Calculated properties

crystal & space group & method & mean separation ⟨d⟩ between cesium and its 16 closest neighbors [Å] & mean separation ⟨d⟩ between rubidium and its 16 closest neighbors [Å] \\
\hline
CsRb$_{2}$Ir$_{3}$S$_{6}$ & Cm & hybrid DFT (HSE06) & 3.635 & 3.633 \\